First-principles data

r2SCAN+rVV10 predicts that NaLaRhH6 (Pmmm) has a calculated band gap of 0.00 eV.

anisotropic Eliashberg theory in PBEsol predicts that ZrRuBi (F-43m) has a superconducting temperature by anisotropic Eliashberg theory of 5.0 K.

HSE06 hybrid DFT predicts that B-Ta2O5 has a magnetic moment of 0.00 μB/atom.

r2SCAN meta-GGA predicts that MgGa2SiN4 (Pmn21) has a hole mass in the heaviest direction of 1.95 mₑ, a holes' distance to the next band at their edge of 0.24 eV, an electrons' least distance to the next band, among the states near their edge of 1.97 eV, a holes' least distance to the next band, among the states near their edge of 0.03 eV, a distance from the electrons' edge to the other spin's of 0.00 eV and a distance from the holes' edge to the other spin's of 0.00 eV.

r2SCAN, of the electrons alone, at long wavelengths gives CsSeCN (P4/nmm) a birefringence of 0.329 and a refractive index of 1.698.

r2SCAN+rVV10 predicts that Be(N3)Cl (C2/m) (remark: without LO-TO splitting) has a highest zone-center phonon of 2377 cm-1.

r2SCAN meta-GGA predicts that CaPb2Sn (P4/mmm) has a share of sunlight that a flat surface absorbs of 18 %, a plasmonic quality −ε1/ε2 at 633 nm of 1.83, a reflectance at 633 nm of 85 % and a transmittance of daylight through a film 10 nm thick of 22 %.

r2SCAN+rVV10 predicts that tetragonal KSbF6 (P42/mcm) has a volume of 16.1 Å³/atom.

r2SCAN+rVV10 gives Tl2ZnGeTe4 (I-42m) a static dielectric constant of 30.3.

r2SCAN, from the optical spectrum predicts that HfNi2Si2 (I4/mmm) has a plasma energy of the free electrons of 5.49 eV.

r2SCAN meta-GGA predicts that Cd2P2O7 (C2/m) (remark: without LO-TO splitting) has a highest zone-center phonon of 1090 cm-1.

r2SCAN meta-GGA predicts that Li4P (P-6m2) has a magnetic moment of 0.18 μB/atom.